First-principles data

At the DFT (PBEsol) level, CePd2Al3In5 [Cm, monoclinic] ((100) biaxial strain, ε∥ = +3%, ε⊥ = 0) shows a mean density of states in a window of roughly ±0.4 eV centred on EF of 0.940 states/eV per atom, a spin polarization near EF of 55.58 %, a largest local magnetic moment (spin contribution) of 0.935 μ_B, a strain energy per atom of 21.04 meV per atom and a half-trace of the in-plane stress tensor (compression negative) of 4.971 GPa.
According to DFT (LDA), In3Ga3PSb5 [Pmm2] has a mean density of states in a window of roughly ±0.4 eV centred on EF of 0.421 states/eV per atom.
At the LAK level, Ta4Nb7 [P-1, triclinic] (under 12 GPa) shows a mean density of states in a window of roughly ±0.4 eV centred on EF of 1.259 states/eV per atom.
At the r²SCAN+rVV10 level, Pb2SbTe2Se [Pm, monoclinic] shows a mean density of states in a window of roughly ±0.4 eV centred on EF of 0.265 states/eV per atom.
At the N12 level, CaPdGa [P2_1/c, monoclinic] ((100) biaxial strain, ε = +3%) shows a mean density of states in a window of roughly ±0.4 eV centred on EF of 0.434 states/eV per atom.
According to DFT (LDA), Zr3NbMg2C2 [P-3m1, trigonal] (P3m1 chemical order, 0% hetero-pairs) has a mean density of states in a window of roughly ±0.4 eV centred on EF of 0.721 states/eV per atom.
At the hybrid DFT (HSE06) level, ordered CoSe0.5S0.5 [P-3m1, trigonal] shows a mean density of states in a window of roughly ±0.4 eV centred on EF of 0.395 states/eV per atom.
According to BEEF-vdW, Pt3AuAs8 [R-3] has a mean density of states in a window of roughly ±0.4 eV centred on EF of 0.306 states/eV per atom.
According to r²SCAN+rVV10, Ta2Ni3PdAu2 [Ibam] (Ibam order with 50% unlike pairs) has a mean density of states in a window of roughly ±0.4 eV centred on EF of 0.706 states/eV per atom.
According to v2-sregTM, ordered Ir2Si0.5Ge0.5 [Pmn2_1, orthorhombic] (+1.8% shear deformation between [100] and [001]) has a mean density of states in a window of roughly ±0.4 eV centred on EF of 0.508 states/eV per atom.
At the HSE06+D3(BJ) level, TiNb3S8 [P-3m1, trigonal] ((0001) biaxial strain, ε = -3%) shows a mean density of states in a window of roughly ±0.4 eV centred on EF of 0.288 states/eV per atom.
At the DFT (PBEsol) level, Pt2CoRu5Al8 [I4/mmm, tetragonal] shows a mean density of states in a window of roughly ±0.4 eV centred on EF of 0.518 states/eV per atom.